Task: estimate the WC result for hexagonal Na3In3Ga2N6 (P-6, No. 174) (remark: doubtful: it includes the strain energy of another functional's geometry).
Answer: E_form 0.2 eV/atom

Q: What does mBEEF give for PNO2F6 (C2/m) (remark: doubtful: it includes the strain energy of another functional's geometry)?
A: The E_form is -1.9 eV/atom.